First-principles data

According to HISS, monoclinic MnNi₆ (#12) (in the unit cell of MnFe₆) has a calculated E_g of 0.0 eV.
At the SevenNet-l3i5 (machine-learned potential) level, orthorhombic V₂MoC₂ (#36) shows a formation energy per atom of -0.4 eV/atom.
At the HSE06 level, tetragonal Sr₄MgSe₅ (#139) shows a ρ of 4.402 g/cm^3, an average nearest-neighbor distance of 2.951 Å, a cell length a of 4.368 Å, a lattice parameter c of 30.43 Å and an average distance from the Se site to its 6 nearest neighbors of 3.074 Å.
According to HSE06, monoclinic Au₃Cu₄In₂ (#12) has a calculated E_g of 0.0 eV.
According to PET-OMat-S (machine-learned potential), monoclinic FePd₂Ni₆ (#12) has a Voigt–Reuss–Hill shear modulus of 77.96 GPa, a Young's modulus (Voigt–Reuss–Hill average) of 202.1 GPa, a ν_H of 0.296, a v_L (polycrystal) of 5.303 km/s, an isotropic aggregate V_S of 2.854 km/s and an elastic-constant Debye temperature T_D of 414.7 K.
At the vdW-DF3-opt1 level, rhombohedral Ta₇Pt₆ (#166) shows a density of states N(E) averaged over approximately E_F ± 0.4 eV of 0.731 states/eV per atom.
At the r²SCAN level, orthorhombic Co₂PtMn (#47) (remark: not the ground state; doubtful: it relaxed to a cell whose proportions differ from the given one's by over 8%) shows a formation energy per atom of -0.1 eV/atom.
According to PET-OMat-S (machine-learned potential), orthorhombic EuAu (#63) has a formation energy per atom of -0.8 eV/atom.